{"formula": "triclinic Cs3NiO2(O2)2", "sg": "#2", "xc": "r2SCAN+U", "remark": "the magnetic order is undecided", "highest magnetic moment on any atom [μB]": 0.83, "magnetic polarization J [T]": 0.10, "E(lowest non-FM order) − E(FM) [meV per magnetic atom]": -0.8}
{"formula": "cubic La2FeGa6", "sg": "#225", "xc": "r2SCAN meta-GGA", "highest magnetic moment on any atom [μB]": 2.78, "magnetic polarization J [T]": 0.17, "magnitude of the spin polarisation of the Fermi-level density of states [%]": 14, "E(lowest non-FM order) − E(FM) [meV per magnetic atom]": 70}
{"formula": "monoclinic Sr2CuFe2N3", "sg": "#15", "xc": "DFT (PBE)", "highest magnetic moment on any atom [μB]": 1.90, "magnetic polarization J [T]": 0.00, "magnitude of the spin polarisation of the Fermi-level density of states [%]": 0.0, "E(lowest non-FM order) − E(FM) [meV per magnetic atom]": -147}
{"formula": "triclinic Na3Mn2O5", "sg": "#2", "xc": "r2SCAN+U", "highest magnetic moment on any atom [μB]": 3.29}
{"formula": "tetragonal GdCoC", "sg": "#131", "xc": "r2SCAN meta-GGA", "highest magnetic moment on any atom [μB]": 6.95, "magnetic polarization J [T]": 0.00, "magnitude of the spin polarisation of the Fermi-level density of states [%]": 0.0, "E(lowest non-FM order) − E(FM) [meV per magnetic atom]": -45}
{"formula": "monoclinic Li4MgIrO6", "sg": "#5", "xc": "r2SCAN meta-GGA", "highest magnetic moment on any atom [μB]": 1.17, "magnetic polarization J [T]": 0.00, "E(lowest non-FM order) − E(FM) [meV per magnetic atom]": -34.6}
{"formula": "tetragonal Sr2Fe2O5", "sg": "#139", "experiment": "Sr2Fe2O5 (Pnma): ordered moment 4.5 μB (for Fe, 77 K)", "xc": "r2SCAN+rVV10", "highest magnetic moment on any atom [μB]": 3.41, "magnetic polarization J [T]": 0.00, "E(lowest non-FM order) − E(FM) [meV per magnetic atom]": -290.9}
{"formula": "GdPt2Ga5", "sg": "Immm", "xc": "r2SCAN meta-GGA", "remark": "the magnetic order is undecided", "highest magnetic moment on any atom [μB]": 7.06, "magnetic polarization J [T]": 0.00, "magnitude of the spin polarisation of the Fermi-level density of states [%]": 0.0, "E(lowest non-FM order) − E(FM) [meV per magnetic atom]": -3}
{"formula": "orthorhombic VOCl2", "sg": "#40", "xc": "r2SCAN+U", "remark": "the magnetic order is undecided", "highest magnetic moment on any atom [μB]": 0.76, "magnetic polarization J [T]": 0.15, "E(lowest non-FM order) − E(FM) [meV per magnetic atom]": 0.0}
{"formula": "tetragonal Mn3ZnP2", "sg": "#115", "xc": "r2SCAN meta-GGA", "highest magnetic moment on any atom [μB]": 3.59, "magnetic polarization J [T]": 0.41, "magnitude of the spin polarisation of the Fermi-level density of states [%]": 22, "E(lowest non-FM order) − E(FM) [meV per magnetic atom]": -212.9}
{"formula": "orthorhombic Ca2CrO3", "sg": "#71", "xc": "r2SCAN meta-GGA", "highest magnetic moment on any atom [μB]": 2.59, "magnetic polarization J [T]": 0.00, "E(lowest non-FM order) − E(FM) [meV per magnetic atom]": -354}
{"formula": "cubic GdPt5", "sg": "#216", "xc": "DFT (PBE)", "highest magnetic moment on any atom [μB]": 6.95, "magnetic polarization J [T]": 0.00, "magnitude of the spin polarisation of the Fermi-level density of states [%]": 0.0, "E(lowest non-FM order) − E(FM) [meV per magnetic atom]": 0.0}